free-standing HfO2 slab (parent phase: non-polar orthorhombic Pbcn, orientation: (011), cation layers: 5), orientation given in the axes of a 4.9 × 5.7 × 5.2 Å cell, both faces clean / r²SCAN+rVV10 (remark: not checked against measurements; it may have no barrier to the lower form; only metastable) / surface stress along the 4.90 Å cell edge (tensile positive): 0.41 N/m / surface stress component perpendicular to the 4.90 Å axis (positive in tension): 0.12 N/m / abs. shear surface stress (along the 4.90 Å cell axis): 0.00 N/m
CaF2(111), ligand transfer F* + BCl3 → Cl* + BFCl2, which hands Cl to a top Ca atom (originally bonded to 7 F), simulation cell with a 1.52 nm² cross-section parallel to the surface / transition-state theory on HSE06-D3(BJ)//r²SCAN+rVV10 (remark: r2SCAN+rVV10 missed its lab check on barriers; a lower path may exist; the products lie above the transition state; the saddle may be that of another motion) / log10(k/s⁻¹) from the adsorbed state at 150 °C: 8.9 / log10(k/s⁻¹) from the adsorbed state at 250 °C: 9.6 / log10(k/s⁻¹) from the adsorbed state at 350 °C: 10.1
low-density non-crystalline InGaZnO4 (mass density 5.24 g/cm³), O atom (bonded to 1 In and 2 Ga; 3.10 Å from the defect) at interstitial H (charge +1; as a hydroxyl; nearest metals Ga at 2.4 Å, Ga at 2.5 Å, Ga at 2.5 Å, Ga at 2.6 Å and Zn at 2.8 Å) / r2SCAN (remark: such values missed their lab check; a learned potential made the glass; the sign means little, as η is near 1) / ¹⁷O C_Q: 4.36 MHz / electric field gradient asymmetry parameter: 0.97
CoSi in P213, free-standing 1.75 nm thick (100) film, 32 atomic layers, both faces Co/Si-terminated and cut 1.32 Å above the next Co/Si layer, 300 K, current along the more conductive in-plane <100> axis / RPBE on rescaled r²SCAN geometries (remark: not checked against measurements; functionals differ widely on its moments) / ballistic conductance per unit width at E − EF = -0.2 eV: 6.05 G₀/nm / ballistic conductance per unit width at E − EF = -0.1 eV: 5.61 G₀/nm / ballistic conductance per unit width at E − EF = +0.1 eV: 3.79 G₀/nm / ballistic conductance per unit width at E − EF = +0.2 eV: 3.41 G₀/nm
bixbyite indium oxide, Ga-vacancy pair (Ga(In)–Vac(In)), charge -3, on the In site with 6 O at 2.18 Å and the In site with 6 O at 2.13 to 2.23 Å, atom: Ga with 6 O at 1.87 to 2.21 Å, part of the defect / HSE06 ΔSCF on r²SCAN geometries (remark: such values missed their lab check, which had only other elements) / Ga 2p binding energy minus that of gallium substituting for indium in charge state 0: -0.92 eV
gas-phase reaction Mo(CO)5(PH3) → Mo(CO)5 + PH3 / a collision-limit estimate on r²SCAN-D4//PBE0-D3(BJ) (remark: not checked against measurements) / log10(k∞,max/s⁻¹) at 200 °C: 1.5 / log10(k∞,max/s⁻¹) at 300 °C: 4.2 / log10(k∞,max/s⁻¹) at 400 °C: 6.0
Ru(acac)(CO)2* on the Ru(0001) surface, acac: acetylacetonate / r²SCAN+rVV10//rev-vdW-DF2 (remark: the same calculation in rev-vdW-DF2 missed its lab check) / energy of formation from Ru(s), CH4(g), H2O(g) and H2(g): 6.92 eV
a free-standing (110) film of 6 cation layers cut from tetragonal (P42/nmc) Hf0.5Zr0.5O2, indexed on a 3.6 × 3.6 × 5.2 Å cell, Hf and Zr in alternate planes, at -1.5% biaxial strain, bare / HSE06 on r²SCAN+rVV10 geometries (remark: not checked against measurements; it may have no barrier to the lower form; only metastable; the k-mesh can miss a band edge) / electron affinity E_vac − EC (bulk EC, avg. of both faces): 3.13 eV
amorphous Ga2O3, H atom (neighbours Ga at 1.61 Å (which has 4 O), Ga at 1.76 Å (3 O); nearest O at 2.55 and 2.56 Å) at an O vacancy holding one H (charge 0; as H on metal; the missing O was bonded to 3 Ga; nearest metals Ga at 1.7 Å, Ga at 1.8 Å, Ga at 2.1 Å, Ga at 3.4 Å and Ga at 3.4 Å) / LAK on r²SCAN geometries (remark: not checked against measurements; a learned potential made the glass; this form is never the stable one in HSE06) / Fermi contact term of the ¹H hyperfine interaction: 116 MHz / ¹H HFCC (smallest-magnitude principal component): 108 MHz / middle eigenvalue of the ¹H hyperfine matrix (ordered by magnitude): 111 MHz / principal ¹H hyperfine coupling constant of greatest magnitude: 130 MHz
La3Ga4Cl in I4/mcm, r²SCAN geometry / HSE06 + Boltzmann transport with a constant mean free path (remark: the same calculation in r2SCAN missed its lab check; the mean Hall coefficient's sign depends on the scattering that is assumed) / low-field ordinary Hall constant at 295 K for a field applied along the a direction (positive if hole-like): -8.99 ×10⁻¹⁰ m³/C / low-field ordinary Hall coefficient RH at 295 K for B ∥ c: 6.38 ×10⁻¹⁰ m³/C / direction-averaged ordinary low-field Hall coefficient RH at 295 K (negative for electrons): -3.87 ×10⁻¹⁰ m³/C
molybdenum disilicide in I4/mmm, freestanding 0.78-nm-thick (001)-oriented thin film, 6 atomic planes, both sides ending in Si 1.29 Å above the adjacent Mo plane as cut, ordered N overlayer adsorbed on the upper side at 9.7 atoms nm⁻², current in the [110] direction at 300 K / PBEsol on rescaled r²SCAN geometries (remark: not checked against measurements) / ballistic conductance per unit width at E − EF = -0.2 eV: 4.24 G₀/nm / ballistic conductance per unit width at E − EF = -0.1 eV: 5.29 G₀/nm / ballistic conductance per unit width at E − EF = +0.1 eV: 7.07 G₀/nm / ballistic conductance per unit width at E − EF = +0.2 eV: 6.74 G₀/nm
MoCl5_ads on molybdenum (110) / rev-vdW-DF2 (remark: some starts fell apart, so it may be short-lived) / ΔE_ZPE upon adsorption: 0.01 eV / net atoms-in-molecules (AIM) charge of the adsorbate: -1.92 e / ΔΦ upon adsorption (1 adsorbate per 1.12 nm²): 0.49 eV / highest harmonic vibrational frequency of the adsorbate: 342 cm^-1
monoclinic (P21/c) ZrO2 with Be on 9.38% of the cation sites and compensating vacancies on 4.69% of the O sites, stress-free, one quasi-random Zr29Be3O61 cell / LDA / tr(ε^S)/3 (static, relative): 17.8 / smallest principal value of εr^S (static): 15.6 / intermediate principal static dielectric constant (strain-clamped): 18.5 / greatest principal value of the static relative permittivity tensor at zero strain change: 19.3
electron-induced dipolar dissociation of gaseous MgH(OH) into MgH⁺ and OH⁻ / B2GP-PLYP-D3(BJ)//ωB97X-D3(BJ) (remark: not checked against measurements) / Eth (thermochemical, 0 K): 9.96 eV
alpha-quartz silica, Ge-F pair (Ge(Si)–F(i)), charge 0, spin 1/2, about C1 symmetry, nucleus: Ge with 4 O at 1.72 to 1.97 Å and 1 F at 1.82 Å, part of the defect, 1.97 Å from the atom with the most spin / r²SCAN on HSE06 geometries (remark: HSE06, which gave the structure, may spread the hole too far) / ⁷³Ge quadrupolar coupling constant: -35.4 MHz / Voronoi atomic spin population ρ: -0.010 electrons
gas-phase dissociation Co(CO)2(NO)(NCMe)⁺ → Co(CO)(NO)(NCMe)⁺ + CO, NCMe: acetonitrile / ωB97M-V//ωB97X-D3(BJ) (remark: not checked against measurements; far from the other functionals; spin-contaminated) / dissociation energy at 0 K: 0.83 eV
3-atom Ag cluster on a single sheet of h-BN, lowest-energy 3D or upright configuration / r²SCAN+rVV10 / shortest Ag-Ag internuclear distance in the cluster: 2.56 angstrom / shortest bond length to surface N: 2.39 angstrom / sum of the Bader charges of the cluster atoms: -0.03 e / Hirshfeld net spin population N↑ − N↓ of the cluster: 0.9 μ_B / cluster–substrate binding energy excluding the relaxation of the detached cluster (positive = bound): 0.80 eV
β-Si3N4(0001) with surface densities of 6.0 nm⁻² for NH2 and 6.0 nm⁻² for NH, band of the N-H stretch of hydrogen-bonded NH2 bonded to Si (one mode per cell) at the reacting site after the step N-H* + Hf(NEtMe)4 → N-Hf(NEtMe)3* + HNEtMe, cell covering 1.5 square nanometres / rev-vdW-DF2 (remark: such values missed their lab check in r2SCAN+rVV10; the product may have lower forms) / harmonic vibrational frequency: 3264 cm^-1
diamond cubic Si in Fd-3m, Au on Si's site next to In on Si's site, net spin 1 μB at charge -1 and 0 μB at charge -2 / HSE06 (remark: such values missed their lab check) / emission FWHM at 0 K for hole capture in charge state -2: 0.10 eV
TMCS/Ir(111) adsorption system with a bare substrate surface, associative (non-dissociative) adsorption at 0.98 nm⁻² / r²SCAN+rVV10 (remark: this method missed its lab check; at best metastable, as a reacted form is lower in r2SCAN+rVV10) / adsorption energy E_ads (negative = exothermic): -0.76 eV
a vacancy of Mo in free-standing monolayer 2H-MoTe2 / HSE06 (remark: the spin is unsure; may be a broken-symmetry spin state; such sites, shapes and spins missed their lab check) / M_tot (spin only, q = 0): 2 μ_B / M_tot (spin only, q = -2): 2 μ_B
the reactant complex of the gas-phase ligand exchange Co(acac)2 + BH3 → CoH(acac) + BH2OC(CH3)(CHC(CH3)(O)), quartet; acac: acetylacetonate / PBE0-D3(BJ)//ωB97X-D3(BJ) (remark: not checked against measurements) / enthalpy change from the free reactants at 298 K: -94.3 kJ/mol
planar-constrained hexagonal h-AlN with 29.2% of the cations replaced by Sc, zero pressure, one Al34Sc14N48 SQS / r²SCAN+rVV10 / effective coordination number of Al: 4.6 / mean Al bond length: 1.971 angstrom / effective coordination number of Sc: 4.9 / mean Sc bond length: 2.106 angstrom / effective coordination number of N: 4.6 / mean N bond length: 2.004 angstrom
amorphous InZnO_x (In/Zn = 5/1), O atom (bonded to 4 In; 3.67 Å from the defect) at interstitial H (charge -1; as a hydroxyl; nearest metals In at 2.5 Å, In at 2.6 Å, In at 2.6 Å, In at 2.7 Å and In at 3.0 Å) / HSE06 on r²SCAN geometries (remark: such values missed their lab check; a learned potential made the glass; it may ionize in a larger cell; metals trap two of the electrons, and in HSE06 such forms are almost never as stable as charge +1; includes a lasting rearrangement of the glass) / ¹⁷O C_Q: -2.21 MHz